First-principles data

At the DFT-r2SCAN level, an interstitial Ta atom (Ta_i) in m-HfO2 (at the energy minimum of the migration path) (remark: a rival form or path lies close; the supercell may bias an open shell's anisotropy; not checked against measurements) shows a lowest principal value of the defect elastic dipole, q = +2, Fermi energy at the valence-band maximum (expansion positive) of 11.6 eV, an intermediate principal value of the elastic dipole tensor (positive = expansive) for charge state +2, Fermi level at the VBM of 21.8 eV and a highest elastic dipole principal value for the defect with charge +2, Fermi level at the top of the valence band (expansion positive) of 25.3 eV.